When AgCu2Sc3Se6 [P-31m] is calculated with LDA (remark: doubtful: it includes the strain energy of another functional's geometry), the excess enthalpy over a mechanical mixture of P-3m1 ScCuSe2 and P-3m1 ScAgSe2 is 17.35 meV atom⁻¹.